rhombohedral lithium bismuthate (No. 167) by PBE (remark: doubtful) -> hole effective mass m$_{h}$* harmonically averaged over directions 3.060 m₀
monoclinic GaAl$_{3}$Se$_{6}$ (No. 8) by r2SCAN (remark: doubtful) -> hole effective mass m$_{h}$* harmonically averaged over directions 1.065 m₀